Calculated properties

Formula  Symmetry  Method  Result
trigonal Sr<sub>2</sub>NiSn<sub>6</sub> intermetallic  P-3m1  r2SCAN meta-GGA  permittivity at 633 nm (ε1) -7.0; permittivity at 633 nm (ε2) 21
trigonal ordered CeSiI<sub>0.5</sub>Br<sub>0.5</sub>  P3m1  r2SCAN+rVV10  states at Fermi level with spin-orbit coupling 0.43 per eV per atom
Li6NpO6  R-3m  r2SCAN meta-GGA  energy above hull 0.0 meV/atom; cohesive energy 4.87 eV/atom; density 4.24 g/cm³; formation energy with spin-orbit coupling -2.518 eV/atom
orthorhombic cadmium indium bromide (CdIn<sub>2</sub>Br<sub>4</sub>)  Pbam  r2SCAN+rVV10  distance to the next valence band 0.00 eV